{"compound": "dehydrated amorphous SiO₂ surface exposing strained silicon atoms and bearing 1.4 free OH groups per square nanometer", "system": "surface O atom (bonded to H and Si; 0.8 Å below the adsorbate-free surface's top heavy atom) beside reacted acetylacetone (enol) (split into C5H7O2 (on Si) and H (on O)), coverage = 0.69/nm2", "method": "r2SCAN ΔSCF on r2SCAN+rVV10 geometries", "remark": "its lab check passed, but had no case like this; one small patch, and a learned potential made the glass; the surface is metastable, as it has a lower form; other products may be lower", "core-level O 1s binding energy (from the vacuum level of the adsorbate-free surface, calibrated to one measured line) [eV]": 538.37, "core-level O 1s binding-energy shift (relative to the substrate's own line) [eV]": 0.20, "initial-state part of the O 1s shift (relative to the substrate's own line) [eV]": -0.26, "final-state (screening) part of the O 1s shift (relative to the substrate's own line) [eV]": 0.46}
{"compound": "amorphous Al2O3 with 7.2 OH per nm²", "system": "surface O atom (bonded to H and 2 Al, and to Ti of the adsorbate; donating an H bond to O; 1.4 Å below the adsorbate-free surface's top heavy atom) beside intact adsorbed TiF4, coverage 0.90 per nm²", "method": "PBEsol ΔSCF on r2SCAN+rVV10 geometries", "remark": "its lab check passed, but had no case like this; one small patch, and a learned potential made the glass; the surface is metastable, as it has a lower form; partly dissociated, with a bond stretched by over 18%; a bond of the surface opens", "core-level O 1s binding energy (from the vacuum level of the adsorbate-free surface, calibrated to one measured line) [eV]": 537.17, "core-level O 1s binding-energy shift (relative to the substrate's own line) [eV]": 1.13}
{"compound": "Mo(110) slab with a p(2×1) array of O adatoms in threefold-coordinated hollows (½ monolayer)", "system": "surface O atom (bonded to 3 Mo, and to S of the adsorbate; 0.2 Å above the adsorbate-free surface's top heavy atom) beside reacted SF6 (split into F3S (on O) and 3 × F (on Mo)), coverage = 0.89/nm2", "method": "r2SCAN ΔSCF on r2SCAN+rVV10 geometries", "remark": "its lab check passed, but had no case like this; other products may be lower", "core-level O 1s binding energy (from the Fermi level, calibrated to one measured line) [eV]": 531.21}
{"compound": "hydroxylated (1̄11) surface of monoclinic HfO₂ with 2.3 terminal and 2.3 bridging OH groups per nm²", "system": "O atom (in C3H9HfO3; bonded to C and Hf) of the adsorbed product of the step O-H* + Hf(OMe)4 → O-Hf(OMe)3* + MeOH, coverage = 0.76/nm2", "method": "PBEsol ΔSCF on r2SCAN+rVV10 geometries", "remark": "its lab check passed, but had no case like this; the product may have lower forms", "core-level O 1s binding energy (from the vacuum level of the adsorbate-free surface, calibrated to one measured line) [eV]": 536.90, "core-level O 1s binding-energy shift (relative to the substrate's own line) [eV]": 1.56}
{"compound": "amorphous InGaZnO₄ with a surface OH density of 6.9 nm⁻²", "system": "surface O atom (bonded to H, In and Zn; donating an H bond to O; 0.5 Å below the surface's top heavy atom)", "method": "r2SCAN ΔSCF on r2SCAN+rVV10 geometries", "remark": "its lab check passed, but had no case like this; one small patch, and a learned potential made the glass; the surface is metastable, as it has a lower form", "core-level O 1s binding energy (from the vacuum level, calibrated to one measured line) [eV]": 535.83, "core-level O 1s binding-energy shift (relative to the substrate's own line) [eV]": 1.29, "initial-state part of the O 1s shift (relative to the substrate's own line) [eV]": 0.19, "final-state (screening) part of the O 1s shift (relative to the substrate's own line) [eV]": 1.10}
{"compound": "Ru(0001) with one hcp-bound O atom per four top-layer Ru atoms (2×2 periodicity)", "system": "surface O atom (bonded to 3 Ru, and to Si of the adsorbate; 0.4 Å above the adsorbate-free surface's top heavy atom) beside reacted SiMe3Cl (split into C3H9Si (on O) and Cl (on Ru)), coverage = 0.99/nm2", "method": "PBEsol ΔSCF on r2SCAN+rVV10 geometries", "remark": "its lab check passed, but had no case like this; other products may be lower", "core-level O 1s binding energy (from the Fermi level, calibrated to one measured line) [eV]": 530.87}